Compound  Symmetry  Functional  Remark  Energy of mixing from Sc2CuAl and Sc2AgAl in the Fm-3m structure [meV/atom]
Al4AgCu3Sc8  Pm-3m  LDA (VWN)  doubtful: it includes the strain energy of another functional's geometry  -0.547